Calculated properties

crystal  space group  method  result  measured
Na4Pm3PuS8  R-3m  r2SCAN  E_form -2.1 eV atom⁻¹  -
RuSe2  Pa-3, #205  GW (G0W0@r²SCAN)  quasiparticle weight at the valence band maximum 0.73; CBM quasiparticle weight Z 0.79  -
η-Cu2In  P63/mmc  r2SCAN  Cu–In nearest-neighbor distance 2.54 Å; d_NN(Cu–Cu) 2.66 Å  -
CaZn2  P6/mmm  r2SCAN  E_form -0.3 eV atom⁻¹  CaZn2 (Imma): formation enthalpy = -22.5 kcal/mol (298 K)